Simulation summary

Compound  Symmetry  System  Method  Remark  Result
monoclinic arsenic selenide  -  In$_{As}$, Wyckoff site 4e with 3 Se neighbors at an average distance of 2.42 Å, under the growth conditions most favorable to the defect, Δμ_In = -1.33 eV and Δμ_As = 0 eV relative to the elemental phases  r2SCAN+rVV10 with HSE06 band edges  not checked against measurements  defect formation energy of the 0 charge state for E$_F$ at the valence band edge 0.77 eV; energy of defect formation with the Fermi level at the gap centre 0.77 eV
gaseous Fe(CO)4(CNMe)⁻  -  doublet, in loosely held pieces, anion of: tetracarbonyl(methyl isocyanide)iron  ωB97X-D3(BJ)  -  ZPE 2.150 eV
free-standing (100) slab of monoclinic (P21/c) HfO$_2$ with 6 cation layers  -  H$_2$O adsorbed on both faces, 1 per 27 Å² on each  HSE06 on r2SCAN+rVV10 geometries  not checked against measurements  relative energy ΔE taking the bulk m-phase (P21/c) and isolated H$_2$O at 0 K as zero 218.1 meV per cation
a-ZrO$_2$/a-Al$_2$O$_3$ stack  -  O vacancy (charge +2; 1.7 Å into the amorphous ZrO2 from the interface; nearest its centre are O at 1.4 Å, Al at 1.6 Å and O at 1.7 Å) in a stack  PBEsol on HSE06 geometries  atoms' shifts narrowly missed their lab check; one small model of the interface; includes a wider rearrangement of the stack  defect-induced initial-state Zr 3d CLS of a single atom at 3.0 Å from the centre of the defect 0.37 eV; defect-induced initial-state O 1s CLS of a single atom at 3.0 Å from the centre of the defect 0.51 eV; defect-induced initial-state O 1s CLS of a single atom at 3.1 Å from the centre of the defect 0.33 eV; defect-induced initial-state O 1s CLS of a single atom at 3.2 Å from the centre of the defect 0.43 eV; defect-induced initial-state O 1s CLS of a single atom at 3.3 Å from the centre of the defect 0.49 eV; defect-induced initial-state Zr 3d CLS of a single atom at 3.5 Å from the centre of the defect 0.45 eV
fluorite-type cobalt disilicide  Fm$\bar{3}$m  P$_{Si}$–v$_{Si}$ center, ground-state configuration along the migration path  DFT-PBEsol  not checked against measurements  lowest eigenvalue of the elastic dipole tensor (positive for lattice expansion) -8.8 eV; intermediate eigenvalue of the elastic dipole tensor (positive for lattice expansion) -8.0 eV; largest principal value of the elastic dipole tensor (positive for lattice expansion) -7.4 eV
low-density amorphous structure of InGaZnO$_4$ at 4.75 grams per cubic centimetre  -  In atom (bonded to 5 O; 2.51 Å from the defect) at interstitial H (charge -1; as a hydroxyl; nearest metals In at 2.5 Å, Zn at 2.5 Å, In at 2.8 Å, Ga at 2.9 Å and In at 3.0 Å)  LAK on r2SCAN geometries  such values missed their lab check, which had only other elements; a learned potential made the glass; metals trap two of the electrons, and in HSE06 such forms are almost never as stable as charge +1  indium-115 quadrupolar coupling C_Q 185 MHz
wurtzite gallium nitride  P6$_3$mc  Cd$_{Ga}$–Si$_{Ga}$ center, spin magnetic moments of 1 and 0 μB in charge states +1 and 0, respectively  DFT (r2SCAN)  one charge would lose its carrier to a band; depends on the cell's size  mass-weighted structural difference ΔQ = (Σ m$_i$ ΔR_i²)^½ between charge states +1 and 0 0.58 amu^½ Å; maximum atomic displacement between charge states +1 and 0 0.02 Å
silicon  Fd$\bar{3}$m  coherent twin interface on the (111) plane, 2% biaxial compressive strain in the plane  DFT (r2SCAN)  -  dilatation normal to the fault plane 0.01 Å
Co(CH$_2$CHCH)(CO)$_3$* on Al/Co-terminated CoAl(110)  -  -  rev-vdW-DF2  the program warned about an electronic state; some starts fell apart, so it may be short-lived  adsorbate net charge from Bader charge analysis -1.89 e; adsorbate-induced work function change, one adsorbate per 1.6 nm² 0.24 eV; largest harmonic frequency of the adsorbed species 3020 cm-1
amorphous Al$_2$O$_3$ film surface with an areal OH density of 7.2/nm²  -  reaction O-H* + PH2(tBu) → O-PH2* + isobutane (PH2(tBu) = (tert-butyl)phosphine), supercell area of 1.11 nm²  r2SCAN+rVV10  one patch of a glass that a learned potential made; other bonds change too; the slab has a lower form  partial charge of the reacting O atom at the transition state from Bader analysis -1.46 e; partial charge of the reacting H atom at the transition state from Bader analysis 0.58 e; partial charge of the reacting P atom at the transition state from Bader analysis 1.53 e; partial charge of the reacting C atom at the transition state from Bader analysis -0.20 e
reaction RuCp2* → Ru(cyclo[CCHCHCHCH])(Cp)* + H* on Ru(0001) precovered with 1.3 (Cp) per nm²  -  A = 1.59 nm²  r2SCAN+rVV10//rev-vdW-DF2  the same calculation in rev-vdW-DF2 missed its lab check on clean surfaces' barriers; it binds differently on the clean surface; the top lies below the separated reactants or products  ΔE$_{TS}$ relative to the clean surface (gas-phase reference for both) 0.27 eV
the reaction SiBr3* → SiBr2* + Br* on Si/Ti-terminated C54-TiSi2(131) (axes a < b < c)  -  -  harmonic transition-state theory on optB88-vdW//rev-vdW-DF2  the same calculation in rev-vdW-DF2 missed its lab check on barriers; a reactant or product has no intact minimum; further bonds break past the saddle  log10 of the forward rate coefficient in s⁻¹ at 200 °C 12.3; log10 of the forward rate coefficient in s⁻¹ at 300 °C 12.4; log10 of the forward rate coefficient in s⁻¹ at 400 °C 12.4
amorphous AlF3  -  reaction Al* + 3 F* + H2(g) → Al vacancy + AlHF2(g) + HF(g) at a top Al atom (originally bonded to 5 F), 1.39 nm² cell  ωB97M-V//r2SCAN+rVV10  r2SCAN+rVV10 missed its lab check on which materials etch; one site of one small amorphous model  net reaction energy per atom removed 5.71 eV
α-cristobalite SiO$_2$(101) surface with 4.9 single silanol groups per nm²  -  band of the bend of OH bonded to Si (the higher in wavenumber of 2 such; one mode per cell) at the reacting site after the step Hf-O-H* + SiCl4 → Hf-O-SiCl3* + HCl (earlier: HfCl4 binds at O-H and loses Cl as HCl, then H2O replaces the grafted group's Cl with OH, releasing HCl (three times)), simulation cell of 1.6 nm²  r2SCAN+rVV10  the product may have lower forms  relative contribution of the named vibration to the band 77 %
GaN in the flat-layer P6_3/mmc-type hexagonal structure (planarity imposed), 4.17% of cation sites occupied by La  -  0 GPa, Ga$_{46}$La$_2$N$_{48}$ quasirandom supercell, single configuration  DFT (LDA)  not checked against measurements  lattice constant a 3.318 Å; c 4.711 Å
the gas-phase dissociative ionization e⁻ + ZnCl2(NHMe2) → ZnCl2 + HNMe2⁺ + 2 e⁻  -  -  B2GP-PLYP-D3(BJ)//ωB97X-D3(BJ)  not checked against measurements  thermochemical threshold E$_{th}$(0 K) 9.28 eV
perovskite cell of 8 BaTiO$_3$ units with 7 of its barium atoms replaced by calcium  -  one stress-free SQS supercell, Pm symmetry, a$_{pc}$ ≤ b$_{pc}$ ≤ c$_{pc}$  PBEsol on r2SCAN+rVV10 geometries  not checked against measurements  mean Ca Born charge Z* parallel to a 2.53 e; site-averaged b-axis Born effective charge of calcium 2.53 e; mean Born effective charge Z*$_{cc}$ of Ca 2.55 e; mean Ba Born charge Z* parallel to a 2.66 e; site-averaged b-axis Born effective charge of barium 2.68 e; mean Born effective charge Z*$_{cc}$ of Ba 2.83 e
WCl$_5$ on OH-terminated hexagonal La$_2$O$_3$(0001) with 10.0 OH per square nanometre  -  not dissociated, surface concentration 0.83E14 cm-2  r2SCAN+rVV10  one of several forms of this termination; the surface is metastable, as it has a lower form; a bond of the surface opens  slab deformation energy 2.65 eV; adsorbate distortion energy 1.68 eV; E$_{int}$ between the deformed adsorbate and surface -8.97 eV; ΔE$_c$,nl on adsorption (nonlocal dispersion term) -0.57 eV; ΔZPE_ads 0.02 eV; highest adsorbate harmonic frequency 367 cm-1
elementary step CNH$_2$* + * → CNH* + H* on tetragonal WSi$_2$(112) with Si termination  -  -  harmonic transition-state theory on RPBE//rev-vdW-DF2  the surface itself rearranges  log10 of the forward rate coefficient in s⁻¹ at 200 °C 4.0; log10 of the forward rate coefficient in s⁻¹ at 300 °C 5.5; log10 of the forward rate coefficient in s⁻¹ at 400 °C 6.7; base-10 logarithm of the per-site reverse rate constant in s⁻¹ at 300 °C and unit coverages 4.6
an isolated pair of neutral B and W atoms  -  lowest electronic state found, the interaction energy over the bare nuclei's repulsion  scalar-relativistic r2SCAN  not checked against measurements; lacks spin-orbit coupling, which matters here  V(r)/[Z₁Z₂e²/(4πε₀r)] at a separation of 0.7 Å 0.0247; V(r)/[Z₁Z₂e²/(4πε₀r)] at a separation of 0.8 Å 0.0166; V(r)/[Z₁Z₂e²/(4πε₀r)] at a separation of 0.9 Å 0.0111; V(r)/[Z₁Z₂e²/(4πε₀r)] at a separation of 1 Å 0.00732; V(r)/[Z₁Z₂e²/(4πε₀r)] at a separation of 1.1 Å 0.00473; V(r)/[Z₁Z₂e²/(4πε₀r)] at a separation of 1.2 Å 0.00295
otherwise adsorbate-free AlN(10$\bar{1}$0) surface  -  reaction C2H5* + H* → C2H6(g) (recombinative desorption) at two bonded surface atoms (Al-C2H5 and N-H), surface supercell of 1.23 nm²  rev-vdW-DF2//r2SCAN+rVV10  r2SCAN+rVV10 missed its lab check on barriers  forward activation energy 1.79 eV; E$_b$,rev referenced to the adsorbed products 0.75 eV
NH$_2$/NH-terminated amorphous Si$_3$N$_4$ (4.3 NH$_2$/nm², 4.3 NH/nm²)  -  H2 adsorbed on a full inhibitor layer of methanesulfonic acid (bound by MeSO3H + NH2* → CH3SO3* + NH3; 3.4 per nm²), supercell area of 1.16 nm²  ωB97M-V//r2SCAN+rVV10  r2SCAN+rVV10 missed its lab check on layers' densities and losses; one patch of a glass that a learned potential made; the slab has a lower form  energy of molecular adsorption, with negative values meaning bound -0.07 eV
two-atom system of uncharged Mn and Se in free space  -  state: lowest found, energy reference: free atoms  scalar-relativistic PBE0  not checked against measurements  pair interaction energy at an interatomic distance of 0.25 Å 8918.5 eV; pair interaction energy at an interatomic distance of 0.3 Å 5827.9 eV; pair interaction energy at an interatomic distance of 0.35 Å 4008.5 eV; pair interaction energy at an interatomic distance of 0.4 Å 2712.2 eV; pair interaction energy at an interatomic distance of 0.45 Å 1889.7 eV; pair interaction energy at an interatomic distance of 0.5 Å 1361.0 eV
the reaction HCOOH* + I* → HCOO* + HI* on Cu(111)  -  -  harmonic transition-state theory on rev-vdW-DF2  this method missed its lab check on barriers  log10 of the forward rate constant in s⁻¹ at 200 °C, per site at unit coverages 1.5; log10 of the forward rate constant in s⁻¹ at 300 °C, per site at unit coverages 3.4; log10 of the forward rate constant in s⁻¹ at 400 °C, per site at unit coverages 4.7; base-10 logarithm of the per-site reverse rate constant in s⁻¹ at 300 °C and unit coverages 12.6
elementary step cyclo[C(CH$_3$)CH$_2$CH$_2$CH$_2$CH]* → cyclo[C(CH$_3$)CH$_2$CH$_2$CHCH]* + H* on the Al/Sc-terminated Al$_3$Sc(111) surface  -  -  harmonic transition-state theory on r2SCAN+rVV10//rev-vdW-DF2  the same calculation in rev-vdW-DF2 missed its lab check on barriers  log10 of the forward rate coefficient in s⁻¹ at 200 °C 6.2; log10 of the forward rate coefficient in s⁻¹ at 300 °C 7.2; log10 of the forward rate coefficient in s⁻¹ at 400 °C 7.9; base-10 logarithm of the per-site reverse rate constant in s⁻¹ at 300 °C and unit coverages 5.3; log10 of the reactive uptake coefficient per gas-surface collision at T = 300 °C -3.9
rocksalt indium monotelluride  -  r2SCAN-relaxed structure  r2SCAN + SOC + Boltzmann transport with a constant mean free path  the same calculation in r2SCAN missed its lab check; without dispersion, so weakly bound layers or chains may lie too far apart  ordinary Hall effect (OHE) coefficient at 295 K (weak field, negative for electrons) -3.67 ×10⁻¹⁰ m³/C
Ga(C$_2$H$_3$N$_3$)$_2$(H$_2$O)$_4$³⁺ (aq)  -  octahedral, singlet, ligand bound by 2 ring N, protonated at ring N ×2; ligand, in any protonation state: 1,2,4-triazole  B3LYP-D4/C-PCM with no outer waters  -  shortest bond length from Ga to the ligand's ring N 2.020 Å; longest bond length from Ga to the ligand's ring N 2.025 Å; distance from Ga to the nearest coordinated water oxygen 2.009 Å; maximum Ga–O distance to coordinated water 2.039 Å
a-InGaZnO (In:Ga:Zn = 3:1:2)  -  O atom (bonded to 1 In and 3 Zn; 3.81 Å from the defect) at an O vacancy (charge 0; the missing O was bonded to 1 In, 1 Ga and 2 Zn; nearest metals Ga at 1.7 Å, Zn at 1.8 Å, Zn at 1.9 Å, In at 2.6 Å and Ga at 3.3 Å)  HSE06 on r2SCAN geometries  such values missed their lab check; a learned potential made the glass  ¹⁷O NMR quadrupolar coupling parameter C_Q 2.20 MHz
gas-phase reaction SrCp2 + H2O → SrCp(OH) + CpH  -  -  r2SCAN-D4//PBE0-D3(BJ)  not checked against measurements  enthalpy change of the reaction at 298 K 64.2 kJ mol⁻¹
reaction CH4* → CH3* + H* on Al-terminated θ-CuAl2(001) precovered with 8.2 CH3 per nm²  -  A = 1.46 nm²  optB88-vdW//rev-vdW-DF2  the same calculation in rev-vdW-DF2 missed its lab check on clean surfaces' barriers; the surface itself rearranges; the layer rearranges into a higher form than its reference, and a lower one may exist  E$_a$ of the reverse step, with the products adsorbed apart as the reference 1.57 eV
the gas-phase reaction GeMe3(OiPr) → GeMe2(OiPr) + Me  -  -  r2SCAN-D4//PBE0-D3(BJ)  -  bond strength as the dissociation enthalpy at T = 298 K 305.4 kJ mol⁻¹
gas-phase reaction Mo(EtCp)2H2 → Mo(EtCp)H2 + EtCp  -  -  a collision-limit estimate on r2SCAN-D4//PBE0-D3(BJ)  not checked against measurements; a ground state's spin is unsure  common logarithm of an upper bound on the high-pressure-limit rate constant in s⁻¹ at 200 °C -27.2; common logarithm of an upper bound on the high-pressure-limit rate constant in s⁻¹ at 300 °C -18.3; common logarithm of an upper bound on the high-pressure-limit rate constant in s⁻¹ at 400 °C -12.0